DFT results

Si(100)-(2×1):H with one H bonded to each Si of every dimer, band of the bend of SiH bonded to three Si (6 modes per cell) at the reacting site before the step Si-H* + Si(nPr)Cl3 → Si-Si(nPr)Cl2* + HCl, simulation cell of 1.2 nm² | PBEsol (remark: not checked against measurements) | IIR per cell (E ⊥ surface): 0.4 km/mol
OH-terminated α-cristobalite SiO₂(101) with 4.9 single Si-OH groups per nm², band of the O-H stretch of OH bonded to Hf and Si (one mode per cell) at the reacting site after the step O-H* + Hf(OEt)4 → O-Hf(OEt)3* + EtOH, simulation cell of 1.6 nm² | PBEsol (remark: not checked against measurements; the product may have lower forms) | IIR per cell (E ⊥ surface): 75 km/mol
amorphous InGaZnO₄ surface carrying 6.9 × 10¹⁴ OH/cm², band of the bend of OH bonded to two Zn (the higher in wavenumber of 2 such; one mode per cell) at the reacting site after the step O-H* + HfCl4 → O-HfCl3* + HCl, simulation cell of 1.2 nm² | rev-vdW-DF2 (remark: not checked against measurements; one small patch, and a learned potential made the glass; the product may have lower forms) | IIR per cell (E ⊥ surface): 1.0 km/mol
clean W(110) surface, band of the antisymmetric deformation of CH3 bonded to C (4 modes per cell) at the reacting site after the step Ru(dmbd)(CO)3 → Ru(dmbd)(CO)2* + CO* (dmbd = 2,3-dimethylbutadiene), simulation cell of 1.1 nm² | rev-vdW-DF2 (remark: not checked against measurements; the product may have lower forms) | IIR per cell (E ⊥ surface): 13 km/mol
clean Mo(110) surface, band of the rock of CH3 bonded to C (mixed with the twist of CH2 bonded to C and Zn; the 5th highest in wavenumber of 5 such; one mode per cell) at the reacting site after the step ZnEt2 → ZnEt* + Et*, simulation cell of 1.1 nm² | rev-vdW-DF2 (remark: not checked against measurements; the product may have lower forms) | IIR per cell (E ⊥ surface): 0.1 km/mol
GaN(10-10) with NH₂ and H coadsorbed one per site on all first-layer Ga and N atoms respectively, band of the antisymmetric C-H stretch of CH3 bonded to Si (6 modes per cell) at the reacting site after the step N-H* + SiMe3(NMe2) → N-SiMe3* + HNMe2, simulation cell of 1.0 nm² | PBEsol (remark: not checked against measurements; another conformer than in r2SCAN+rVV10; the product may have lower forms; rough, from few k-points) | IR intensity per cell summed over both in-plane directions: 61 km/mol
(0001) surface of β-Si₃N₄ bearing 6.0 NH₂ and 6.0 NH per square nanometer, band of the Si-N stretch of NH2 bonded to Si (mixed with the motion of the slab's own bonds; the higher in wavenumber of 2 such; 2 modes per cell) at the reacting site after the step Ru(chd)(CO)3 → Ru(chd)(CO)2* + CO (chd = 1,3-cyclohexadiene), simulation cell of 1.5 nm² | r2SCAN+rVV10 (remark: not checked against measurements; the product may have lower forms) | IIR per cell (E ⊥ surface): 53 km/mol
bare Ru(0001), band of the symmetric stretch of H bonded to Ru and Si (mixed with the antisymmetric stretch of H bonded to Ru and Si; 2 modes per cell) at the reacting site before the step SiH2Cl* → SiH2* + Cl* (earlier: SiH2Cl2 dissociates at its bond to Cl), 1.0 nm² cell | r2SCAN+rVV10 (remark: not checked against measurements; two H had left the Si atom beforehand, which the equation doesn't show) | IIR per cell (E ⊥ surface): 15 km/mol
hydroxylated monoclinic HfO2(-111), with 2.3 terminal OH and 2.3 bridging OH per nm², band of the Hf-O stretch of OH bonded to Al and Hf (one mode per cell) at the reacting site after the step O-H* + AlEt3 → O-AlEt2* + C2H6, 1.3 nm² cell | PBEsol (remark: not checked against measurements; the product may have lower forms) | IIR per cell (E ⊥ surface): 3.1 km/mol
fluorinated rutile TiO2(110), with 5.2 terminal F and 5.2 bridging F per nm², band of the symmetric Ti-F stretch of F bonded to two Ti (mixed with the motion of the slab's own bonds; 6 modes per cell), simulation cell of 1.1 nm² | r2SCAN+rVV10 (remark: not checked against measurements; one of several forms of this termination; less sure, as it couples to atoms that were held) | IIR per cell (E ⊥ surface): 70 km/mol
hydroxylated α-Al₂O₃(0001) surface with 15.3 bridging OH groups per nm², band of the bend of OH bonded to two Al (mixed with the bend of OH bonded to two Al and Hf; the highest in wavenumber of 3 such; one mode per cell) at the reacting site before the step O-H* + (O)2HfCl2* → (O)3HfCl* + HCl (earlier: HfCl4 binds at O-H and loses Cl as HCl, then the grafted group loses Cl as HCl to another O-H), simulation cell of 1.4 nm² | rev-vdW-DF2 (remark: not checked against measurements) | IIR per cell (E ⊥ surface): 0.0 km/mol
bare MgO(100) surface, band of the umbrella of CH3 bonded to N (mixed with the antisymmetric deformation of CH3 bonded to Si; 2 modes per cell) at the reacting site after the step SiMe3(NMe2) → SiMe3* + NMe2*, simulation cell of 1.4 nm² | rev-vdW-DF2 (remark: not checked against measurements; the product may have lower forms) | IIR per cell (E ⊥ surface): 2.9 km/mol
Ge(100)-(2×1):H,OH (one of each per dimer, OH at the same end of every dimer in a row), band of the antisymmetric Hf-N stretch of N bonded to two C and Hf (mixed with the N-C stretch of CH2 bonded to C and N; rock of CH3 bonded to N; one mode per cell) at the reacting site after the step O-H* + Hf(NEtMe)4 → O-Hf(NEtMe)3* + HNEtMe, simulation cell of 1.3 nm² | PBEsol (remark: not checked against measurements; the product may have lower forms; rough, from few k-points) | IR intensity per cell summed over both in-plane directions: 25 km/mol
clean Rh(111) surface, band of the Co-C stretch of C bonded to Co, O and three Rh (mixed with the symmetric Rh-C stretch of C bonded to Co, O and three Rh; the higher in wavenumber of 2 such; one mode per cell) at the reacting site after the step CoCp(CO)2 → Co(C5H5)(CO)* + CO*, simulation cell of 1.0 nm² | r2SCAN+rVV10 (remark: not checked against measurements; the product may have lower forms) | IIR per cell (E ⊥ surface): 12 km/mol
zincblende ZnS(110) surface with one H₂S adsorbed per surface Zn atom and 1/3 of the molecules dissociated to SH + H, band of the scissor of SH2 bonded to Zn (the higher in wavenumber of 2 such; one mode per cell) at the reacting site after the step S-H* + SiMe3(NMe2) → S-SiMe3* + HNMe2, simulation cell of 1.2 nm² | r2SCAN+rVV10 (remark: not checked against measurements; the product may have lower forms) | IIR per cell (E ⊥ surface): 0.3 km/mol